Calculated properties

We ran mBEEF on an indium dopant on a tin site (4-fold site) in Ba$_{2}$Ag$_{4}$Sn$_{3}$Bi [P$\bar{4}$m2] (sublattice concentration 1/12) (remark: doubtful: it includes the strain energy of another functional's geometry) and found that its substitutional energy is 0.0 eV.

When the (100) surface of CuInTe2 [Pmn21] (6.6 Å film) is calculated with DFT-LDA (remark: doubtful: it includes the strain energy of another functional's geometry), the γ$_{surf}$ is 0.4 J m⁻².

When YTe$_{2}$(100) [P4/nmm] (6.6 Å thick film) is calculated with HSE, the workfunction is 5.1 eV.

When a copper dopant on a tin site in alpha-PbO2-type SnO$_{2}$ (sublattice concentration 1/16) is calculated with r²SCAN, the total magnetization of the cell is 1 Bohr magnetons and the maximum site-projected spin moment is 0.529 Bohr magnetons.

When a (110) film of Mg2Sc3Ni2 (about 11 Å thick (on the ordered crystal's own axes)) is calculated with HSEsol, the theoretical band-gap energy is 0.0 eV.

We ran r²SCAN on the (100) surface of RbCl3 [P-1] (5.5 Å film) and found that its theoretical direct band gap is 2.877 eV.

We ran GGA-PBEsol on ZrTiAs$_{2}$(11$\bar{2}$0) [P$\bar{3}$m1] (7.4 Å thick film) and found that its ⟨d$_{NN}$⟩ is 2.524 angstrom, its slab thickness between the outermost nuclei is 6.268 angstrom and its shortest nearest-neighbor distance is 2.421 angstrom.

We ran GGA-PBEsol on Fr$_{2}$PdH$_{6}$(110) [Fm$\bar{3}$m] (12.8 Å thick film) and found that its theoretical direct band gap is 3.350 eV.

When N substituting for C (site 2 of 5) in TiSi3TaC5 [P3m1] (1 in 20) is calculated with GGA-PBEsol, the D(E) averaged from about 0.4 eV below to about 0.4 eV above E$_{F}$ is 0.187 states/eV per atom.

When Al substituting for Co (next to 4 Co and 8 Ir) in Ir5Co3 [Cmmm] (1 in 12) is calculated with GGA-PBEsol, the substitutional energy is -1.5 eV.

When MgPbSn2Te4 [P2/m] is calculated with evGW@r2SCAN, the theoretical energy separation between the highest filled and lowest empty states is 0.128 eV.

When a germanium dopant on a carbon site (site 4 of 8) in Ta$_{4}$MoSi$_{3}$C$_{8}$ [P3m1] (sublattice concentration 1/24) is calculated with DFT-LDA (remark: doubtful: it includes the strain energy of another functional's geometry), the substitutional energy is 0.3 eV.

We ran rVV10 on Cu substituting for Sn in SnSb2Te4 [R-3m] (1 in 4) and found that its substitutional energy is 1.2 eV.

We ran r²SCAN on a neutral B interstitial in La3Fe2Cu2Si4 [Immm] (33-atom cell) and found that its largest displacement of a host atom is 0.165 angstrom.

When a germanium dopant on an antimony site (5-fold site) in Ca$_{2}$Rh$_{4}$InSb$_{3}$ [C222] (sublattice concentration 1/9) is calculated with TM, the D(E) averaged from about 0.4 eV below to about 0.4 eV above E$_{F}$ is 0.553 states/eV per atom.

We ran r²SCAN on an yttrium dopant on a strontium site (site 2 of 4) in Sr$_{7}$Ca$_{3}$ [P$\bar{1}$] (sublattice concentration 1/21) and found that its D(E) averaged from about 0.4 eV below to about 0.4 eV above E$_{F}$ is 1.226 states/eV per atom.

When Ac$_{2}$S$_{2}$Te [P$\bar{3}$m1] is calculated with r²SCAN, the harmonic mean of the directional hole effective masses is 0.553 mₑ.

We ran DFT-LDA on a neutral N vacancy (next to 3 Ga, 1 Sc and 2 Y) in YScGa2N4 [P2/m] (32-atom cell, from the pure elements) (remark: doubtful: it includes the strain energy of another functional's geometry) and found that its defect formation enthalpy ΔH$_{f}$ is 3.1 eV.

We ran r2SCAN+rVV10 on Nb substituting for Ta in Hf3TaMn4 [P4/mmm] (1 in 4) and found that its D(E) averaged from about 0.4 eV below to about 0.4 eV above E$_{F}$ is 0.873 states/eV per atom, its spin polarisation of the electronic states near the Fermi level is -60.87 %, its total magnetization of the cell is 9.264 Bohr magnetons and its maximum site-projected spin moment is 1.555 Bohr magnetons.

When a bismuth dopant on a selenium site (site 2 of 3) in monoclinic As$_{2}$Se$_{3}$ [P2$_{1}$/c] (sublattice concentration 1/24) is calculated with r2SCAN+D3(BJ), the total magnetization of the cell is 1 Bohr magnetons and the maximum site-projected spin moment is 0.329 Bohr magnetons.

When a neutral tin self-interstitial in CaSnO$_{3}$ [P2$_{1}$/c] (pure-element reservoirs, 40-atom supercell) is calculated with r²SCAN (remark: doubtful: it includes the strain energy of another functional's geometry), the defect formation enthalpy ΔH$_{f}$ is 6.1 eV.

When CrN(11$\bar{2}$0) [P6$_{3}$/mmc] (6.6 Å thick film) is calculated with PET-OMat-S (machine-learned potential), the γ$_{surf}$ is 2.3 J m⁻².

When HfZr$_{2}$C$_{3}$(10$\bar{1}$0) [P$\bar{3}$m1] (11.4 Å thick film) is calculated with HSE, the workfunction is 3.6 eV.

When an iron dopant on a manganese site in MnIr$_{3}$ [I4/mmm] (sublattice concentration 1/8) is calculated with r²SCAN, the substitutional energy is 0.7 eV.

When a silver dopant on a palladium site in Rh$_{2}$Pd [P$\bar{3}$m1] (sublattice concentration 1/9) is calculated with HSE, the substitutional energy is 0.4 eV.

We ran r2SCAN+D3(BJ) on a neutral vacancy on the titanium sublattice (14-fold site) in Ti$_{3}$GeN [Cmcm] (pure-element reservoirs, 30-atom supercell) and found that its defect formation enthalpy ΔH$_{f}$ is 3.5 eV.

When a sulfur dopant on an oxygen site (site 2 of 2) in nine-layer rhombohedral BaRuO$_{3}$ (sublattice concentration 1/18) is calculated with r²SCAN, the cell length a is 5.797 angstrom, the c is 21.80 angstrom, the average bond length at the dopant site (2 nearest neighbors) is 2.319 angstrom and the ΔV/V (per-atom volumes) is 3.222 %.

When a sheet of ScTaS$_{4}$ [P2/m] (3 layers thick) is calculated with r2SCAN+D3(BJ), the theoretical direct band gap is 0.365 eV.

When Al substituting for Ge (site 3 of 3) in Sr2PtCu3Ge4 [C222] (1 in 12) is calculated with r²SCAN, the cell length a is 6.070 angstrom, the cell parameter along the b axis is 6.129 angstrom, the c is 10.15 angstrom, the average bond length at the dopant site (5 nearest neighbors) is 2.546 angstrom and the ΔV/V (per-atom volumes) is 0.441 %.

We ran MACE-MPA-0+D3(BJ) (machine-learned potential) on a phosphorus dopant on an oxygen site (site 5 of 6) in Bi$_{2}$Ti$_{4}$O$_{11}$ [P$\bar{1}$] (sublattice concentration 1/22) and found that its substitutional energy is 6.8 eV.

We ran HSE on NiAu$_{2}$In(100) [I4/mmm] (4.0 Å thick film) and found that its theoretical band-gap energy is 0.0 eV.

When the (001) surface of CoCu2 [P2/m] (12.3 Å film) is calculated with PBEsol+DMFT, the maximum PM-phase persistent d-shell moment is 1.437 Bohr magnetons, the largest instantaneous d-electron local moment is 1.751 Bohr magnetons and the quasiparticle mass renormalization is 3.792.